ordered Ta₀.₅Nb₀.₅C in #123 | GGA-PBEsol | K_0 334 GPa
GaB₃As₂Sb₂ in #156 | SevenNet-0 (machine-learned potential) | K_0 94 GPa
Pt-Co-Ni compound Pt₃CoNi₈ in #47 | EAM (force field) | K_0 209 GPa
ilmenite-type MnNiO3 in R-3 | SevenNet-0 (machine-learned potential) | K_0 146 GPa